First-principles data

Task: estimate the PBEsol result for Te substituting for Se (site 2 of 3) in HfPt2S3Se3 (P3m1) (1 in 12) (remark: doubtful: it includes the strain energy of another functional's geometry).
Answer: substitutional energy 0.65 eV

Task: estimate the revTPSS result for lead diselenide (I4/mcm).
Answer: calculated ε(lowest unoccupied) − ε(highest occupied) 0.000 eV